First-principles data

DFT (r2SCAN) predicts that LaPd2PtP (P4/nmm) has a mean Bader effective charge QB of La of 1.72 e, a mean Bader effective charge QB of Pd of -0.25 e, a mean Bader effective charge QB of Pt of -0.88 e and a mean Bader effective charge QB of P of -0.34 e.
r²SCAN+rVV10 predicts that C12H11ClN2O (P21) has a mean Bader effective charge QB of C of 0.16 e, a mean Bader effective charge QB of H of 0.11 e, a mean Bader effective charge QB of O of -1.26 e, a mean Bader effective charge QB of N of -0.78 e and a mean Bader effective charge QB of Cl of -0.25 e.
DFT (r2SCAN) predicts that ScPtSi3 (P2/m) has a mean Bader effective charge QB of Sc of 1.63 e, a mean Bader effective charge QB of Pt of -2.45 e and a mean Bader effective charge QB of Si of 0.27 e.
r²SCAN+U predicts that BaZnFeF7 (P21/c) has a mean Bader effective charge QB of Ba of 1.77 e, a mean Bader effective charge QB of Zn of 1.52 e, a mean Bader effective charge QB of Fe of 2.13 e and a mean Bader effective charge QB of F of -0.77 e.
DFT (r2SCAN) gives SrCuAu11 (C2/m) a mean Bader effective charge QB of Sr of 1.51 e, a mean Bader effective charge QB of Cu of 0.38 e and a mean Bader effective charge QB of Au of -0.17 e.
r²SCAN+rVV10 gives C14H8Cl3N3O5Pb (P-1) a mean Bader effective charge QB of Pb of 1.47 e, a mean Bader effective charge QB of C of 0.30 e, a mean Bader effective charge QB of O of -0.85 e, a mean Bader effective charge QB of N of -0.59 e, a mean Bader effective charge QB of H of 0.10 e and a mean Bader effective charge QB of Cl of -0.18 e.
DFT (r2SCAN) predicts that Mn2Au8Al (C2/m) has a mean Bader effective charge QB of Mn of 1.03 e, a mean Bader effective charge QB of Au of -0.48 e and a mean Bader effective charge QB of Al of 1.74 e.
r²SCAN+rVV10 predicts that C8H10O8 (P21/c) has a mean Bader effective charge QB of C of 0.56 e, a mean Bader effective charge QB of H of 0.54 e and a mean Bader effective charge QB of O of -1.24 e.
DFT (r2SCAN) gives BaSn2O3 (Pnna) a mean Bader effective charge QB of Ba of 1.60 e, a mean Bader effective charge QB of Sn of 1.25 e and a mean Bader effective charge QB of O of -1.37 e.
DFT (r2SCAN) predicts that B1 silver monochloride has a mean Bader effective charge QB of Ag of 0.62 e and a mean Bader effective charge QB of Cl of -0.62 e.
r²SCAN+rVV10 gives Rb2CdU2Se6 (C2/m) a mean Bader effective charge QB of Rb of 0.81 e, a mean Bader effective charge QB of Cd of 0.92 e, a mean Bader effective charge QB of U of 1.97 e and a mean Bader effective charge QB of Se of -1.08 e.
DFT (r2SCAN) gives NaAlMo2O8 (C2/c) a mean Bader effective charge QB of Na of 0.91 e, a mean Bader effective charge QB of Al of 2.61 e, a mean Bader effective charge QB of Mo of 2.77 e and a mean Bader effective charge QB of O of -1.13 e.
DFT (r2SCAN) predicts that RuO2F (Pnna) has a mean Bader effective charge QB of Ru of 2.15 e, a mean Bader effective charge QB of O of -0.75 e and a mean Bader effective charge QB of F of -0.66 e.
r²SCAN+rVV10 predicts that C16H15BrN2O2 (P21) has a mean Bader effective charge QB of C of 0.16 e, a mean Bader effective charge QB of H of 0.10 e, a mean Bader effective charge QB of O of -0.98 e, a mean Bader effective charge QB of N of -0.99 e and a mean Bader effective charge QB of Br of -0.08 e.
r²SCAN+rVV10 predicts that Rb2AgTaSe4 (Fddd) has a mean Bader effective charge QB of Rb of 0.82 e, a mean Bader effective charge QB of Ag of 0.21 e, a mean Bader effective charge QB of Ta of 1.77 e and a mean Bader effective charge QB of Se of -0.91 e.
DFT (r2SCAN) predicts that Na2MnNpSe4 (P2/m) has a mean Bader effective charge QB of Na of 0.86 e, a mean Bader effective charge QB of Mn of 1.20 e, a mean Bader effective charge QB of Np of 1.91 e and a mean Bader effective charge QB of Se of -1.21 e.
DFT (r2SCAN) predicts that Ba6Lu2W3O18 (R-3m) has a mean Bader effective charge QB of Ba of 1.61 e, a mean Bader effective charge QB of Lu of 2.18 e, a mean Bader effective charge QB of W of 3.11 e and a mean Bader effective charge QB of O of -1.30 e.
r²SCAN+rVV10 gives SrCdBiI (R-3m) a mean Bader effective charge QB of Sr of 1.48 e, a mean Bader effective charge QB of Cd of 0.31 e, a mean Bader effective charge QB of Bi of -1.01 e and a mean Bader effective charge QB of I of -0.78 e.
DFT (r2SCAN) predicts that BaNi2Ge2 (I4/mmm) has a mean Bader effective charge QB of Ba of 1.30 e, a mean Bader effective charge QB of Ni of -0.26 e and a mean Bader effective charge QB of Ge of -0.39 e.
DFT (r2SCAN) predicts that YCu6Zn6 (Immm) has a mean Bader effective charge QB of Y of 1.71 e, a mean Bader effective charge QB of Cu of -0.29 e and a mean Bader effective charge QB of Zn of 0.00 e.
r²SCAN+rVV10 gives ZnWO4 (C2/c) a mean Bader effective charge QB of Zn of 1.43 e, a mean Bader effective charge QB of W of 3.08 e and a mean Bader effective charge QB of O of -1.13 e.
r²SCAN+rVV10 gives CsAuP (Cmce) a mean Bader effective charge QB of Cs of 0.76 e, a mean Bader effective charge QB of Au of -0.38 e and a mean Bader effective charge QB of P of -0.38 e.
DFT (r2SCAN) gives MgCdS2 (C2/m) a mean Bader effective charge QB of Mg of 1.71 e, a mean Bader effective charge QB of Cd of 1.03 e and a mean Bader effective charge QB of S of -1.37 e.
DFT (r2SCAN) predicts that Nb2Mo2C3 (C2/m) has a mean Bader effective charge QB of Nb of 1.64 e, a mean Bader effective charge QB of Mo of 0.92 e and a mean Bader effective charge QB of C of -1.71 e.